Calculated properties

PBEsol gives HfGeSi4Sb8 (I-4) a ΔEf of 0.24 eV per atom. PBE gives Cs4ZnCl6 (Im-3m) a ΔEf of -1.74 eV per atom. PBE gives Hg4MgO5 (R3m) a ΔEf of -0.63 eV per atom. PBE+D3(BJ) gives In8Te2Se5S (P3m1) a ΔEf of -0.43 eV per atom. revPBE gives Fe2OSe (R-3m) (remark: not the ground state) a ΔEf of -0.34 eV per atom. PBE predicts that WPbO5 (Pm) (remark: doubtful: it includes the strain energy of another functional's geometry) has a ΔEf of -1.56 eV per atom. r2SCAN+rVV10 predicts that gallium(II) selenide (P6_3/mmc) (remark: doubtful: it includes the strain energy of another functional's geometry) has a ΔEf of -0.38 eV per atom. In experiments on GaSe (phase not stated), the formation enthalpy is -146.4 kJ/mol, or -0.7587 eV/atom (298 K). PET-OMAD-S (machine-learned potential) gives CdPbS2 (Cm) (remark: doubtful: it includes the strain energy of another functional's geometry) a ΔEf of -0.40 eV per atom.